Fe₅Ni₆Si (space group C2/m, no. 12) was studied in MACE-MPA-0 (machine-learned potential), where its GH equals 79.77 GPa, its E_Hill equals 208.1 GPa, its Voigt-Reuss-Hill Poisson ratio ν_VRH equals 0.304, its vL (polycrystal) equals 5.922 km s⁻¹, its polycrystalline shear wave velocity equals 3.141 km s⁻¹ and its Debye temperature from elastic constants equals 465.9 K.

K₂TeI₆ (space group R3̄, no. 148) was studied in rVV10, where its GH equals 3.83 GPa, its E_Hill equals 10.62 GPa, its c11 equals 21.38 GPa, its c12 equals 12.77 GPa and its c13 equals 12.93 GPa.

Mn₅Fe (space group Cmmm, no. 65) was studied in PET-OMat-S (machine-learned potential), where its GH equals 77.29 GPa, its E_Hill equals 198.7 GPa, its Voigt-Reuss-Hill Poisson ratio ν_VRH equals 0.285, its vL (polycrystal) equals 5.633 km s⁻¹, its polycrystalline shear wave velocity equals 3.088 km s⁻¹ and its Debye temperature from elastic constants equals 457.0 K.

Nb₃NiO₈ (space group Cm, no. 8) was studied in MACE-MPA-0 (machine-learned potential), where its GH equals 36.99 GPa, its E_Hill equals 102.2 GPa, its Voigt-Reuss-Hill Poisson ratio ν_VRH equals 0.381, its vL (polycrystal) equals 6.422 km s⁻¹, its polycrystalline shear wave velocity equals 2.817 km s⁻¹ and its Debye temperature from elastic constants equals 394.6 K.